Computed values

DD-PBE0 on HSE06 geometries gives the (Ga_Al + Nᵢ) complex in 2H-aluminum nitride (charge +1, spin 1, about Cs symmetry, nucleus: Al with 4 N at 1.85 to 1.90 Å, 1.9 Å from the atom with the most spin) (remark: the isotropic part lacks core polarization) an isotropic ²⁷Al hyperfine coupling a of 21.6 MHz and an axial ²⁷Al hyperfine coupling b (A∥ = a + 2b) of 4.31 MHz.